| Crystal | Space group | Functional | Elastic shear modulus [GPa] | Young's modulus of elasticity [GPa] |
|---|---|---|---|---|
| CoAsTe | Pmn2₁, #31 | r²SCAN+rVV10 | 85 | 206 |
| MoF₄ (molybdenum tetrafluoride) | Fdd2, #43 | r²SCAN+U | 12 | 31 |
| BaW6Te6 | P-6 | r²SCAN+rVV10 | 27 | 67 |
| NaH | P63/mmc | DFT (r2SCAN) | 18 | 43 |
| PtGaSi | Cmce, #64 | DFT (r2SCAN) | 59 | 157 |
| AgHg3 | P-6m2 | DFT (LDA) | 12 | 35 |
| V₃BN | Pnma, #62 | DFT (r2SCAN) | 176 | 437 |
| BaMgAs₂ | Imm2, #44 | DFT (r2SCAN) | 29 | 71 |
| Na₃YBr₆ (sodium yttrium bromide) | P2₁/c, #14 | DFT (r2SCAN) | 9 | 23 |
| D019 Fe3Sn | P63/mmc | DFT (r2SCAN) | 51 | 134 |
| MgNiO₂ | P4₂/mmc, #131 | r²SCAN+U | 123 | 303 |
| ScAl₃C₃ | P6₃/mmc, #194 | r²SCAN+rVV10 | 152 | 355 |
| Er₂NiH₆ | I4/mmm, #139 | DFT (r2SCAN) | 55 | 142 |
| La₂Ni₂Te | R3̄m, #166 | DFT (r2SCAN) | 19 | 53 |
| In₇Se₂S₇ | P3m1, #156 | r²SCAN+rVV10 | 17 | 45 |
| YbRuSi₃ | I4mm, #107 | DFT (r2SCAN) | 29 | 81 |
| Al₂WSiON₄ | P3m1, #156 | DFT (r2SCAN) | 70 | 177 |
| Y3Cu8MgO16 | P1 | r²SCAN+U | 68 | 178 |
| Hf₃Ta₂C₅ | Immm, #71 | DFT (r2SCAN) | 219 | 523 |
| Hf(TeO₃)₂ | Pa3̄, #205 | r²SCAN+rVV10 | 24 | 58 |
| CuAu₂TaTe₄ | P4̄2m, #111 | r²SCAN+rVV10 | 20 | 51 |
| SrPbDyTaO₆ | P2₁/c, #14 | DFT (r2SCAN) | 64 | 163 |
| Cd₂ZnTe₃ | P4₂/mmc, #131 | r²SCAN+rVV10 | 7 | 20 |
| SrMg₂InGaN₄ | P4₂/m, #84 | DFT (r2SCAN) | 59 | 151 |